Compound & Case & Functional & Remark & ΔG at 25 °C from the lower to the upper of the two points defining the ωB97M-V barrier [kJ/mol] \\
\hline
cleavage of the Si–Si bond in the Si cluster model Si(SiH$_3$)(OH)$_2$-SiH$_3$ by aqueous HF$_2$⁻ & 2 added explicit waters, c(etchant) = 1 mol/L, along the associative path & B3LYP-D4/C-PCM & this method missed its lab check & 73.0 \\